{"formula": "wurtzite-derived Zn2PN3", "case": "+2% biaxial strain in the (010) plane", "xc": "GGA-PBEsol", "lowest zone-center optical phonon frequency (negative if imaginary) [cm⁻¹]": 126.6, "average high-frequency dielectric constant": 5.538, "zero-frequency electronic refractive index (directional average)": 2.353}
{"formula": "Li5YO4", "sg": "C2/m", "xc": "GGA-PBEsol", "lowest zone-center optical phonon frequency (negative if imaginary) [cm⁻¹]": -100.6, "average high-frequency dielectric constant": 3.549, "zero-frequency electronic refractive index (directional average)": 1.884}
{"formula": "KLiO", "sg": "Cmce", "case": "+2.25% shear strain between [100] and [010]", "xc": "GGA-PBEsol", "remark": "doubtful: the cell may not be fully relaxed", "lowest zone-center optical phonon frequency (negative if imaginary) [cm⁻¹]": -28.81}
{"formula": "AlBN2", "sg": "P-4m2", "xc": "GGA-PBEsol", "lowest zone-center optical phonon frequency (negative if imaginary) [cm⁻¹]": 230.7, "isotropic average of the lattice thermal conductivity tensor at 300 K [W/mK]": 130.2, "lattice contribution to the thermal conductivity normal to the c axis at 300 K [W/mK]": 150.6, "c-axis lattice thermal conductivity at 300 K [W/mK]": 89.54, "directionally averaged lattice thermal conductivity at 300 K without isotope scattering [W/mK]": 133.7}
{"formula": "Ba2AgAuO4", "sg": "C2/m", "case": "+3.38% shear strain between [100] and [001]", "xc": "PET-OMAD-S (machine-learned potential)", "lowest zone-center optical phonon frequency (negative if imaginary) [cm⁻¹]": 29.39}
{"formula": "YPb2", "sg": "Cmcm", "case": "-1.5% biaxial strain in the (100) plane", "xc": "r2SCAN meta-GGA", "lowest zone-center optical phonon frequency (negative if imaginary) [cm⁻¹]": 35.71}
{"formula": "CsAcSeTe", "sg": "R3m", "case": "-2.4% uniaxial strain along [0001], other dimensions held", "xc": "HSE06 hybrid DFT", "lowest zone-center optical phonon frequency (negative if imaginary) [cm⁻¹]": 50.62}
{"formula": "Na2Mg2PAs", "sg": "P4mm", "xc": "GGA-PBEsol", "lowest zone-center optical phonon frequency (negative if imaginary) [cm⁻¹]": 81.95}
{"formula": "AuPd4", "sg": "I4/mmm", "xc": "GGA-PBEsol", "lowest zone-center optical phonon frequency (negative if imaginary) [cm⁻¹]": 102.9}
{"formula": "PbTaO3", "sg": "Pm-3m", "xc": "DFT-LDA", "lowest zone-center optical phonon frequency (negative if imaginary) [cm⁻¹]": 54.50}
{"formula": "Sr2YAgSe4", "sg": "P2/m", "xc": "PET-OMAD-S (machine-learned potential)", "lowest zone-center optical phonon frequency (negative if imaginary) [cm⁻¹]": 11.24}
{"formula": "MnCoNiTl", "sg": "F-43m", "xc": "HSE06 hybrid DFT", "lowest zone-center optical phonon frequency (negative if imaginary) [cm⁻¹]": 154.2}
{"formula": "ZrNi2In3", "sg": "P6/mmm", "xc": "PET-OMat-S (machine-learned potential)", "lowest zone-center optical phonon frequency (negative if imaginary) [cm⁻¹]": -63.66}
{"formula": "WHfS4", "sg": "P-6m2", "case": "on the lattice of WMoS4", "xc": "rVV10", "lowest zone-center optical phonon frequency (negative if imaginary) [cm⁻¹]": 21.64}
{"formula": "Ca3S2BrCl", "sg": "Cm", "xc": "GGA-PBEsol", "lowest zone-center optical phonon frequency (negative if imaginary) [cm⁻¹]": 80.64, "average high-frequency dielectric constant": 3.872, "zero-frequency electronic refractive index (directional average)": 1.968}
{"formula": "Ba4SiGeS4Se4", "sg": "Pm", "case": "-1.5% uniaxial strain along [010]", "xc": "r2SCAN meta-GGA", "lowest zone-center optical phonon frequency (negative if imaginary) [cm⁻¹]": 49.67, "average high-frequency dielectric constant": 4.842, "zero-frequency electronic refractive index (directional average)": 2.200}